Calculated properties

[r²SCAN] ZrTa3C4 [C2/m]: mass density = 12.29 g/cc, decomposition energy (negative if stable) = 2 meV per atom, atomization energy per atom = 8.29 eV/atom, total DOS at the Fermi energy = 0.29 per eV per atom
[r2SCAN+rVV10] KSi3P3 [Pmn21]: mass density = 2.19 g/cc, decomposition energy (negative if stable) = 29 meV per atom, atomization energy per atom = 4.07 eV/atom
[r²SCAN] Tb2Ni2Al [Immm]: mass density = 8.25 g/cc, decomposition energy (negative if stable) = -11 meV per atom, total DOS at the Fermi energy = 0.58 per eV per atom
[r²SCAN] Al2Nb2Re2O15 [R-3m]: mass density = 3.88 g/cc, atomization energy per atom = 6.13 eV/atom
[r²SCAN] LaYAl2O6 [Imm2]: mass density = 5.94 g/cc, atomization energy per atom = 6.83 eV/atom
[r²SCAN] K4ZnP2 [R-3m]: mass density = 1.97 g/cc, decomposition energy (negative if stable) = -75 meV per atom, atomization energy per atom = 2.19 eV/atom
[r2SCAN+rVV10] Ba2PCl [Fd-3m]: mass density = 4.06 g/cc, decomposition energy (negative if stable) = -34 meV per atom, atomization energy per atom = 4.32 eV/atom; vs measured: Ba2PCl (anti-α-NaFeO2 type, R-3m): density = 4.01 g/cm³
[r²SCAN] ZrIr5AuAl3 [I4/mmm]: mass density = 15.09 g/cc, decomposition energy (negative if stable) = 40 meV per atom, atomization energy per atom = 6.42 eV/atom, total DOS at the Fermi energy = 0.41 per eV per atom